Calculated properties

Q: What does Boltzmann equation in r²SCAN+rVV10, with Cd's mass set to 200.6 give for MgCdSe2 (I-42d) (temperature: 300, mass of: Cd, mass: 200.6)?
A: The relative coherence contribution to the lattice thermal conductivity at room temperature (BTE, r2SCAN, one element's mass changed) is 1.98 %, the Γ_4ph/Γ_total of heat-carrying phonons at room temperature (r2SCAN, BTE, mass of one element changed) is 17.3 %, the phonon mean free path at 50% cumulative lattice thermal conductivity at room temperature (BTE, r2SCAN, one element's mass changed) is 144.6 nm, the κL along a at room temperature (BTE, r2SCAN, one element's mass modified) is 3.93 W m⁻¹ K⁻¹, the r2SCAN lattice thermal conductivity κ_lat in the b direction at room temperature from the Boltzmann transport equation with one element's mass altered is 3.93 W m⁻¹ K⁻¹ and the κL along c at room temperature (r2SCAN BTE, mass of one atomic species changed) is 3.94 W m⁻¹ K⁻¹.

Q: What does Boltzmann equation in r²SCAN+rVV10, with Hg's mass set to 24.3 give for MgHgSe2 (I-42d, No. 122) (temperature: 300, mass of: Hg, mass: 24.3)?
A: The relative coherence contribution to the lattice thermal conductivity at room temperature (BTE, r2SCAN, one element's mass changed) is 11.70 %, the Γ_4ph/Γ_total of heat-carrying phonons at room temperature (r2SCAN, BTE, mass of one element changed) is 36.2 %, the phonon mean free path at 50% cumulative lattice thermal conductivity at room temperature (BTE, r2SCAN, one element's mass changed) is 10.0 nm, the κL along a at room temperature (BTE, r2SCAN, one element's mass modified) is 1.73 W m⁻¹ K⁻¹, the r2SCAN lattice thermal conductivity κ_lat in the b direction at room temperature from the Boltzmann transport equation with one element's mass altered is 1.73 W m⁻¹ K⁻¹ and the κL along c at room temperature (r2SCAN BTE, mass of one atomic species changed) is 1.78 W m⁻¹ K⁻¹.

Q: What does Boltzmann equation in r²SCAN+rVV10, with S's mass set to 79 give for Hg2CdTe2S (Cmc21) (temperature: 300, mass of: S, mass: 79.0)?
A: The relative coherence contribution to the lattice thermal conductivity at room temperature (BTE, r2SCAN, one element's mass changed) is 21.00 %, the Γ_4ph/Γ_total of heat-carrying phonons at room temperature (r2SCAN, BTE, mass of one element changed) is 41.0 %, the phonon mean free path at 50% cumulative lattice thermal conductivity at room temperature (BTE, r2SCAN, one element's mass changed) is 6.5 nm, the κL along a at room temperature (BTE, r2SCAN, one element's mass modified) is 0.41 W m⁻¹ K⁻¹, the r2SCAN lattice thermal conductivity κ_lat in the b direction at room temperature from the Boltzmann transport equation with one element's mass altered is 0.43 W m⁻¹ K⁻¹ and the κL along c at room temperature (r2SCAN BTE, mass of one atomic species changed) is 0.53 W m⁻¹ K⁻¹.

Q: What does Boltzmann equation in r²SCAN, with In's mass set to 27 give for CuAu-I InAlAs2 (temperature: 300, mass of: In, mass: 27.0)?
A: The relative coherence contribution to the lattice thermal conductivity at room temperature (BTE, r2SCAN, one element's mass changed) is 0.07 %, the Γ_4ph/Γ_total of heat-carrying phonons at room temperature (r2SCAN, BTE, mass of one element changed) is 16.6 %, the phonon mean free path at 50% cumulative lattice thermal conductivity at room temperature (BTE, r2SCAN, one element's mass changed) is 289.6 nm, the κL along a at room temperature (BTE, r2SCAN, one element's mass modified) is 49.26 W m⁻¹ K⁻¹, the r2SCAN lattice thermal conductivity κ_lat in the b direction at room temperature from the Boltzmann transport equation with one element's mass altered is 49.26 W m⁻¹ K⁻¹ and the κL along c at room temperature (r2SCAN BTE, mass of one atomic species changed) is 43.98 W m⁻¹ K⁻¹.

Task: estimate the Boltzmann equation in r²SCAN, with Os's mass set to 101.1 result for OsSn (P213, No. 198) (temperature: 300, mass of: Os, mass: 101.1).
Answer: relative coherence contribution to the lattice thermal conductivity at room temperature (BTE, r2SCAN, one element's mass changed) 4.00 %, Γ_4ph/Γ_total of heat-carrying phonons at room temperature (r2SCAN, BTE, mass of one element changed) 5.0 %, phonon mean free path at 50% cumulative lattice thermal conductivity at room temperature (BTE, r2SCAN, one element's mass changed) 17.3 nm, κL along a at room temperature (BTE, r2SCAN, one element's mass modified) 4.43 W m⁻¹ K⁻¹, r2SCAN lattice thermal conductivity κ_lat in the b direction at room temperature from the Boltzmann transport equation with one element's mass altered 4.43 W m⁻¹ K⁻¹ and κL along c at room temperature (r2SCAN BTE, mass of one atomic species changed) 4.43 W m⁻¹ K⁻¹

Q: What does Boltzmann equation in r²SCAN, with Ag's mass set to 63.5 give for Ag2Al2TeS3 (C2) (temperature: 300, mass of: Ag, mass: 63.5)?
A: The relative coherence contribution to the lattice thermal conductivity at room temperature (BTE, r2SCAN, one element's mass changed) is 16.74 %, the Γ_4ph/Γ_total of heat-carrying phonons at room temperature (r2SCAN, BTE, mass of one element changed) is 23.8 %, the phonon mean free path at 50% cumulative lattice thermal conductivity at room temperature (BTE, r2SCAN, one element's mass changed) is 13.5 nm, the κL along a at room temperature (BTE, r2SCAN, one element's mass modified) is 0.96 W m⁻¹ K⁻¹, the r2SCAN lattice thermal conductivity κ_lat in the b direction at room temperature from the Boltzmann transport equation with one element's mass altered is 0.88 W m⁻¹ K⁻¹ and the κL along c at room temperature (r2SCAN BTE, mass of one atomic species changed) is 1.07 W m⁻¹ K⁻¹.

Task: estimate the Boltzmann equation in r²SCAN+rVV10, with Se's mass set to 32.1 result for InSiSe3 (P-31m, No. 162) (temperature: 300, mass of: Se, mass: 32.1).
Answer: relative coherence contribution to the lattice thermal conductivity at room temperature (BTE, r2SCAN, one element's mass changed) 3.39 %, Γ_4ph/Γ_total of heat-carrying phonons at room temperature (r2SCAN, BTE, mass of one element changed) 6.3 %, phonon mean free path at 50% cumulative lattice thermal conductivity at room temperature (BTE, r2SCAN, one element's mass changed) 91.0 nm, κL along a at room temperature (BTE, r2SCAN, one element's mass modified) 4.90 W m⁻¹ K⁻¹, r2SCAN lattice thermal conductivity κ_lat in the b direction at room temperature from the Boltzmann transport equation with one element's mass altered 4.90 W m⁻¹ K⁻¹ and κL along c at room temperature (r2SCAN BTE, mass of one atomic species changed) 2.16 W m⁻¹ K⁻¹

Task: estimate the Boltzmann equation in r²SCAN+rVV10, with Pb's mass set to 118.7 result for CaPb2O3 (Pnma, No. 62) (temperature: 300, mass of: Pb, mass: 118.7).
Answer: relative coherence contribution to the lattice thermal conductivity at room temperature (BTE, r2SCAN, one element's mass changed) 4.16 %, Γ_4ph/Γ_total of heat-carrying phonons at room temperature (r2SCAN, BTE, mass of one element changed) 9.0 %, phonon mean free path at 50% cumulative lattice thermal conductivity at room temperature (BTE, r2SCAN, one element's mass changed) 50.5 nm, κL along a at room temperature (BTE, r2SCAN, one element's mass modified) 7.28 W m⁻¹ K⁻¹, r2SCAN lattice thermal conductivity κ_lat in the b direction at room temperature from the Boltzmann transport equation with one element's mass altered 1.63 W m⁻¹ K⁻¹ and κL along c at room temperature (r2SCAN BTE, mass of one atomic species changed) 4.43 W m⁻¹ K⁻¹

Task: estimate the Boltzmann equation in r²SCAN, with Cd's mass set to 40.1 result for cubic spinel cadmium indium oxide (temperature: 300, mass of: Cd, mass: 40.1).
Answer: relative coherence contribution to the lattice thermal conductivity at room temperature (BTE, r2SCAN, one element's mass changed) 2.52 %, Γ_4ph/Γ_total of heat-carrying phonons at room temperature (r2SCAN, BTE, mass of one element changed) 4.7 %, phonon mean free path at 50% cumulative lattice thermal conductivity at room temperature (BTE, r2SCAN, one element's mass changed) 213.8 nm, κL along a at room temperature (BTE, r2SCAN, one element's mass modified) 18.89 W m⁻¹ K⁻¹, r2SCAN lattice thermal conductivity κ_lat in the b direction at room temperature from the Boltzmann transport equation with one element's mass altered 18.89 W m⁻¹ K⁻¹ and κL along c at room temperature (r2SCAN BTE, mass of one atomic species changed) 18.89 W m⁻¹ K⁻¹

Task: estimate the Boltzmann equation in r²SCAN, with Ag's mass set to 63.5 result for AgZn2GaSe4 (I-42m) (temperature: 300, mass of: Ag, mass: 63.5).
Answer: relative coherence contribution to the lattice thermal conductivity at room temperature (BTE, r2SCAN, one element's mass changed) 3.61 %, Γ_4ph/Γ_total of heat-carrying phonons at room temperature (r2SCAN, BTE, mass of one element changed) 21.6 %, phonon mean free path at 50% cumulative lattice thermal conductivity at room temperature (BTE, r2SCAN, one element's mass changed) 70.6 nm, κL along a at room temperature (BTE, r2SCAN, one element's mass modified) 4.03 W m⁻¹ K⁻¹, r2SCAN lattice thermal conductivity κ_lat in the b direction at room temperature from the Boltzmann transport equation with one element's mass altered 4.03 W m⁻¹ K⁻¹ and κL along c at room temperature (r2SCAN BTE, mass of one atomic species changed) 3.82 W m⁻¹ K⁻¹

Task: estimate the Boltzmann equation in r²SCAN, with Mg's mass set to 65.4 result for MgC2O4 (P21/c) (temperature: 300, mass of: Mg, mass: 65.4).
Answer: relative coherence contribution to the lattice thermal conductivity at room temperature (BTE, r2SCAN, one element's mass changed) 5.66 %, Γ_4ph/Γ_total of heat-carrying phonons at room temperature (r2SCAN, BTE, mass of one element changed) 11.4 %, phonon mean free path at 50% cumulative lattice thermal conductivity at room temperature (BTE, r2SCAN, one element's mass changed) 16.8 nm, κL along a at room temperature (BTE, r2SCAN, one element's mass modified) 8.09 W m⁻¹ K⁻¹, r2SCAN lattice thermal conductivity κ_lat in the b direction at room temperature from the Boltzmann transport equation with one element's mass altered 3.77 W m⁻¹ K⁻¹ and κL along c at room temperature (r2SCAN BTE, mass of one atomic species changed) 4.73 W m⁻¹ K⁻¹

Q: What does Boltzmann equation in r²SCAN, with Sn's mass set to 28.1 give for Cu3Ga3SnSe8 (P-4, No. 81) (temperature: 300, mass of: Sn, mass: 28.1)?
A: The relative coherence contribution to the lattice thermal conductivity at room temperature (BTE, r2SCAN, one element's mass changed) is 2.04 %, the Γ_4ph/Γ_total of heat-carrying phonons at room temperature (r2SCAN, BTE, mass of one element changed) is 9.8 %, the phonon mean free path at 50% cumulative lattice thermal conductivity at room temperature (BTE, r2SCAN, one element's mass changed) is 158.1 nm, the κL along a at room temperature (BTE, r2SCAN, one element's mass modified) is 5.42 W m⁻¹ K⁻¹, the r2SCAN lattice thermal conductivity κ_lat in the b direction at room temperature from the Boltzmann transport equation with one element's mass altered is 5.42 W m⁻¹ K⁻¹ and the κL along c at room temperature (r2SCAN BTE, mass of one atomic species changed) is 4.83 W m⁻¹ K⁻¹.

Task: estimate the Boltzmann equation in r²SCAN+rVV10, with Nb's mass set to 180.9 result for Nb2Te9 (P-1, No. 2) (temperature: 300, mass of: Nb, mass: 180.9).
Answer: relative coherence contribution to the lattice thermal conductivity at room temperature (BTE, r2SCAN, one element's mass changed) 8.82 %, Γ_4ph/Γ_total of heat-carrying phonons at room temperature (r2SCAN, BTE, mass of one element changed) 16.8 %, phonon mean free path at 50% cumulative lattice thermal conductivity at room temperature (BTE, r2SCAN, one element's mass changed) 18.7 nm, κL along a at room temperature (BTE, r2SCAN, one element's mass modified) 0.88 W m⁻¹ K⁻¹, r2SCAN lattice thermal conductivity κ_lat in the b direction at room temperature from the Boltzmann transport equation with one element's mass altered 0.63 W m⁻¹ K⁻¹ and κL along c at room temperature (r2SCAN BTE, mass of one atomic species changed) 0.64 W m⁻¹ K⁻¹

Task: estimate the Boltzmann equation in r²SCAN+rVV10, with Zn's mass set to 9 result for MgZnTe2 (P-4m2, No. 115) (temperature: 300, mass of: Zn, mass: 9.0).
Answer: relative coherence contribution to the lattice thermal conductivity at room temperature (BTE, r2SCAN, one element's mass changed) 0.34 %, Γ_4ph/Γ_total of heat-carrying phonons at room temperature (r2SCAN, BTE, mass of one element changed) 16.7 %, phonon mean free path at 50% cumulative lattice thermal conductivity at room temperature (BTE, r2SCAN, one element's mass changed) 139.9 nm, κL along a at room temperature (BTE, r2SCAN, one element's mass modified) 15.30 W m⁻¹ K⁻¹, r2SCAN lattice thermal conductivity κ_lat in the b direction at room temperature from the Boltzmann transport equation with one element's mass altered 15.30 W m⁻¹ K⁻¹ and κL along c at room temperature (r2SCAN BTE, mass of one atomic species changed) 14.11 W m⁻¹ K⁻¹

Task: estimate the Boltzmann equation in r²SCAN, with Au's mass set to 40 result for CaAu2O4 (I41/a, No. 88) (temperature: 300, mass of: Au, mass: 40.0).
Answer: relative coherence contribution to the lattice thermal conductivity at room temperature (BTE, r2SCAN, one element's mass changed) 3.27 %, Γ_4ph/Γ_total of heat-carrying phonons at room temperature (r2SCAN, BTE, mass of one element changed) 5.0 %, phonon mean free path at 50% cumulative lattice thermal conductivity at room temperature (BTE, r2SCAN, one element's mass changed) 45.0 nm, κL along a at room temperature (BTE, r2SCAN, one element's mass modified) 12.50 W m⁻¹ K⁻¹, r2SCAN lattice thermal conductivity κ_lat in the b direction at room temperature from the Boltzmann transport equation with one element's mass altered 12.50 W m⁻¹ K⁻¹ and κL along c at room temperature (r2SCAN BTE, mass of one atomic species changed) 13.70 W m⁻¹ K⁻¹

Task: estimate the Boltzmann equation in r²SCAN+rVV10, with Cu's mass set to 6.9 result for Cu2CdSnSeS3 (Cm, No. 8) (temperature: 300, mass of: Cu, mass: 6.9).
Answer: relative coherence contribution to the lattice thermal conductivity at room temperature (BTE, r2SCAN, one element's mass changed) 1.00 %, Γ_4ph/Γ_total of heat-carrying phonons at room temperature (r2SCAN, BTE, mass of one element changed) 17.0 %, phonon mean free path at 50% cumulative lattice thermal conductivity at room temperature (BTE, r2SCAN, one element's mass changed) 116.3 nm, κL along a at room temperature (BTE, r2SCAN, one element's mass modified) 7.93 W m⁻¹ K⁻¹, r2SCAN lattice thermal conductivity κ_lat in the b direction at room temperature from the Boltzmann transport equation with one element's mass altered 6.20 W m⁻¹ K⁻¹ and κL along c at room temperature (r2SCAN BTE, mass of one atomic species changed) 6.00 W m⁻¹ K⁻¹